Calculated properties

r2SCAN+rVV10 run on bare (1-102) surface of α-Al2O3, etch step PF3(g) → F (on 1 Al) + PF2 (on 2 Al and 1 O) (PF3 breaking its P-F bond), 1.22 nm² cell (remark: the saddle covers only a later part of the step) finished: fluorine–phosphorus separation in the transition state for the bond that breaks = 2.25 Å
r2SCAN+rVV10 run on clean GaP(110) surface, etch step PF3(g) → F (on 1 Ga) + PF2 (on 1 P) (PF3 breaking its P-F bond), 1.25 nm² cell finished: interatomic F-P distance in the activated complex (bond cleaved by the reaction) = 2.38 Å, lower bound on the magnitude of the transition-state imaginary frequency = 39 1/cm